## MnFeHfN3 (space group Pnma)
r²SCAN results
energy of formation: -0.88 eV/atom

## AuGeN (space group P63cm)
r²SCAN results
volume: 16.8 Å³/atom

## orthorhombic copper pyroarsenate (Cu2As2O7) (space group Fdd2)
r2SCAN+U results
net moment: 0.00 μB/atom

## triclinic WSbO5 (space group P1)
r2SCAN+rVV10 results
net moment: 0.00 μB/atom

## tetragonal CuZn2GaS4 (space group I-4)
HSE results
computed band gap: 2.52 eV

## monoclinic Ni2Sb2Se5 (space group P21/m)
r2SCAN+rVV10 results
largest atomic moment: 0.69 μB
magnetisation: 0.00 T
size of the spin polarisation at Fermi level: 0.00 %
lead of parallel spins over the best other order: -12 meV per magnetic atom

## orthorhombic Li3La2V4O12 (space group Cmmm)
r²SCAN results
density: 5.04 g/cm³
energy above competing phases: 91 meV/atom
cohesive energy: 5.97 eV/atom
states at Fermi level: 0.09 per eV per atom

## rhombohedral Th5CdGe4 (space group R3m)
r2SCAN+rVV10 results
energy of formation: -0.65 eV/atom